When the gas-phase oxidative-addition pathway from Ru(CH2CHCHCH2)(CO)2 + CH3OH to RuH(CH2CHCHCH2)(CH3O)(CO)2 is calculated with ωB97M-V//ωB97X-D3(BJ), the κ_Eck at 100 °C for the highest-lying TS is 2.4, the κ_Eck at 200 °C for the highest-lying TS is 1.7, the κ_Eck at 300 °C for the highest-lying TS is 1.4 and the κ_Eck at 400 °C for the highest-lying TS is 1.3.
When the exchange reaction GeCl3CH2CH3(g) + Zn(C2H5)2(g) → GeCl2(CH2CH3)2(g) + Zn(C2H5)Cl(g) is calculated with ωB97M-V//ωB97X-D3(BJ), the κ_Eck at 100 °C for the highest-lying TS is 1, the κ_Eck at 200 °C for the highest-lying TS is 1, the κ_Eck at 300 °C for the highest-lying TS is 1 and the κ_Eck at 400 °C for the highest-lying TS is 1.
When the oxidative-addition channel of the gas-phase Rh(acac)(CO) + HF reaction leading to RhH(acac)F(CO) (acac: acetylacetonate) is calculated with ωB97M-V//ωB97X-D3(BJ), the κ_Eck at 100 °C for the highest-lying TS is 2.2, the κ_Eck at 200 °C for the highest-lying TS is 1.6, the κ_Eck at 300 °C for the highest-lying TS is 1.4 and the κ_Eck at 400 °C for the highest-lying TS is 1.3.
We ran ωB97M-V//ωB97X-D3(BJ) on the gas-phase insertion TaH3Cp2 + SiH2 → TaH2(SiH3)Cp2 and found that its κ_Eck at 100 °C for the highest-lying TS is 1, its κ_Eck at 200 °C for the highest-lying TS is 1, its κ_Eck at 300 °C for the highest-lying TS is 1 and its κ_Eck at 400 °C for the highest-lying TS is 1.